DFT results

| crystal | case | functional | remark | result |
|---|---|---|---|---|
| 2-atom Re cluster on Si(100)-(2×1):H with one H on each dimer atom | lowest-energy structure found, surface reactions included | HSE06+D3(BJ)//r2SCAN+rVV10 | the same calculation in r2SCAN+rVV10 missed its lab check; an atom lies within the surface; includes the cost of raising sunken adatoms to the surface; it reacts with the surface, and a lower structure may well be missing | binding energy per atom against isolated adatoms (positive if bound) 0.27 eV |
| Zn_5/InP(110) (clean surface) | most stable structure located, not reacted with the substrate | r2SCAN+rVV10 | this method missed its lab check; the intact adatom is only metastable; the flat form isn't level | binding energy per atom against isolated adatoms (positive if bound) 0.05 eV; energy to detach one atom as an isolated adatom 0.24 eV |
| 2-atom Sn cluster on TiN(111) capped by 1 ML F occupying the N sites of the following layer | most stable structure located, not reacted with the substrate | r2SCAN+rVV10 | this method missed its lab check; rests on an intact structure that is metastable against reacting with the surface; an idealized termination | binding energy per atom against isolated adatoms (positive if bound) 1.05 eV; energy to detach one atom as an isolated adatom 2.09 eV |
| Mg_6 supported on non-terminated Ge(100) with a p(2×2) buckled-dimer structure | most stable structure located, not reacted with the substrate | HSE06+D3(BJ)//r2SCAN+rVV10 | the same calculation in r2SCAN+rVV10 missed its lab check; an atom lies within the surface; a larger cell may hold a lower, longer shape; rests on an intact structure that is metastable against reacting with the surface; the flat form isn't level | binding energy per atom against isolated adatoms (positive if bound) 0.27 eV; binding energy per atom against free atoms (positive if bound) 2.03 eV; energy to split into adsorbed clusters of 4 and 2 atoms 0.63 eV |
| Au cluster of 5 atoms on β-Si3N4(10-10) carrying 4.5 NH2/nm² and 4.5 NH/nm² | most stable structure located, not reacted with the substrate | rev-vdW-DF2 | the same calculation in r2SCAN+rVV10 missed its lab check; may include a change of the surface itself | binding energy per atom against isolated adatoms (positive if bound) 1.22 eV; energy to detach one atom as an isolated adatom 0.75 eV |
| Bi_4 on ML 1T-SnS2 | most stable structure located, not reacted with the substrate | r2SCAN+rVV10 | this method missed its lab check; the intact adatom is only metastable | binding energy per atom against isolated adatoms (positive if bound) 1.50 eV; energy to detach one atom as an isolated adatom 2.27 eV |
| 2-atom Bi cluster on Ru(0001) covered by a full monolayer of H in fcc hollow sites | most stable structure located, not reacted with the substrate | DFT (PBEsol) | the same calculation in r2SCAN+rVV10 missed its lab check; includes the adatoms' reaction with the surface's H | binding energy per atom against isolated adatoms (positive if bound) -0.04 eV; energy to detach one atom as an isolated adatom -0.07 eV |
| adsorbed In2 cluster on an α-cristobalite SiO2(101) slab with areal densities of 2.4 nm⁻² for OSi(CH3)3 and 2.4 nm⁻² for OH | most stable structure located, not reacted with the substrate | rev-vdW-DF2 | the same calculation in r2SCAN+rVV10 missed its lab check; an atom lies within the surface; may include a change of the surface itself; includes the cost of raising sunken adatoms to the surface; the flat form isn't level | binding energy per atom against isolated adatoms (positive if bound) 0.33 eV; energy to detach one atom as an isolated adatom 0.67 eV |
| Mn_2/TiC(100) (clean surface) | most stable structure located, not reacted with the substrate | r2SCAN+rVV10 | this method missed its lab check | binding energy per atom against isolated adatoms (positive if bound) 0.50 eV; energy to detach one atom as an isolated adatom 1.00 eV; binding energy per atom against free atoms (positive if bound) 2.48 eV |
| Bi_4/MgO(100) (clean surface) | most stable structure located, not reacted with the substrate | rev-vdW-DF2 | the same calculation in r2SCAN+rVV10 missed its lab check | binding energy per atom against isolated adatoms (positive if bound) 1.88 eV; energy to detach one atom as an isolated adatom 2.96 eV; binding energy per atom against free atoms (positive if bound) 2.40 eV; energy to split into adsorbed clusters of 2 and 2 atoms 2.64 eV |
| 4-atom Pt cluster on θ-TaN(0001) with a full layer of NH in the sites of the next N | most stable structure located, not reacted with the substrate | DFT (PBEsol) | the same calculation in r2SCAN+rVV10 missed its lab check; a larger cell may hold a lower, longer shape; rests on an intact structure that is metastable against reacting with the surface; an idealized termination | binding energy per atom against isolated adatoms (positive if bound) 1.60 eV; energy to detach one atom as an isolated adatom 2.19 eV; energy per atom relative to the bulk metal 2.55 eV; energy to split into adsorbed clusters of 2 and 2 atoms 2.51 eV |
| cluster of 4 Ru atoms on the clean rutile TiO2(110) surface | most stable structure located, not reacted with the substrate | rev-vdW-DF2 | the same calculation in r2SCAN+rVV10 missed its lab check; the intact adatom is only metastable; depends on the slab's thickness | binding energy per atom against isolated adatoms (positive if bound) 1.45 eV; energy to detach one atom as an isolated adatom 2.44 eV |
| cluster of 4 Sn atoms on W(110) precovered with 0.5 ML of O at threefold sites in a (2×1) pattern | most stable structure located, not reacted with the substrate | RPBE | the same calculation in r2SCAN+rVV10 missed its lab check; a larger cell may hold a lower, longer shape; the flat form isn't level | binding energy per atom against isolated adatoms (positive if bound) -0.14 eV; energy to detach one atom as an isolated adatom -0.46 eV; binding energy per atom against free atoms (positive if bound) 2.69 eV; energy to split into adsorbed clusters of 2 and 2 atoms -0.54 eV |
| Zn_2/TaC(100) (clean surface) | most stable structure located, not reacted with the substrate | RPBE | the same calculation in r2SCAN+rVV10 missed its lab check | binding energy per atom against isolated adatoms (positive if bound) 0.18 eV; energy to detach one atom as an isolated adatom 0.35 eV; energy per atom relative to the bulk metal 0.47 eV; binding energy per atom against free atoms (positive if bound) 0.27 eV |
| W_2/GaAs(110) (clean surface) | lowest-energy structure found, surface reactions included | DFT (PBEsol) | the same calculation in r2SCAN+rVV10 missed its lab check; may include a change of the surface itself; an atom lies within the surface; it reacts with the surface, and a lower structure may well be missing | binding energy per atom against isolated adatoms (positive if bound) 0.61 eV |
| a 5-atom Mn cluster on monolayer MoTe2 | lowest form found, unreacted with the surface | r2SCAN+rVV10 | this method missed its lab check; an atom lies within the surface; includes the cost of raising sunken adatoms to the surface; rests on an intact structure that is metastable against reacting with the surface | binding energy per atom against isolated adatoms (positive if bound) -0.76 eV; energy to detach one atom as an isolated adatom -0.47 eV |
| cluster of 3 zinc atoms on a (0001)-oriented 4H-SiC substrate passivated with one H per uppermost Si atom | most stable structure located, not reacted with the substrate | r2SCAN+rVV10 | this method missed its lab check | binding energy per atom against isolated adatoms (positive if bound) 0.21 eV; energy to detach one atom as an isolated adatom 0.50 eV; energy per atom relative to the bulk metal 1.38 eV; binding energy per atom against free atoms (positive if bound) 0.30 eV |
| cluster of 6 Fe atoms on freestanding single-layer MoS2 with one S vacancy per 16 top-layer S sites | most stable structure located, not reacted with the substrate | r2SCAN+rVV10 | this method missed its lab check; each separated part has a vacancy of its own | binding energy per atom against isolated adatoms (positive if bound) -0.37 eV; energy to detach one atom as an isolated adatom -0.62 eV |
| W_2 on clean Si0.5Ge0.5(100) p(2×2) (buckled-dimer reconstruction) | lowest-energy structure found, surface reactions included | HSE06+D3(BJ)//r2SCAN+rVV10 | the same calculation in r2SCAN+rVV10 missed its lab check; may include a change of the surface itself; it reacts with the surface, and a lower structure may well be missing | binding energy per atom against isolated adatoms (positive if bound) 0.55 eV |
| cluster of 3 antimony atoms on a bare (10-10)-oriented wurtzite ZnO substrate | most stable structure located, not reacted with the substrate | rev-vdW-DF2 | the same calculation in r2SCAN+rVV10 missed its lab check | binding energy per atom against isolated adatoms (positive if bound) 0.83 eV; energy to detach one atom as an isolated adatom 0.86 eV; binding energy per atom against free atoms (positive if bound) 2.75 eV |
| Ru_6 cluster on the clean m-WO3(001) surface | most stable structure located, not reacted with the substrate | DFT (PBEsol) | the same calculation in r2SCAN+rVV10 missed its lab check | binding energy per atom against isolated adatoms (positive if bound) 1.32 eV; energy per atom relative to the bulk metal 2.06 eV; binding energy per atom against free atoms (positive if bound) 5.71 eV; energy to split into adsorbed clusters of 4 and 2 atoms 2.43 eV; energy to split into adsorbed clusters of 3 and 3 atoms 4.77 eV |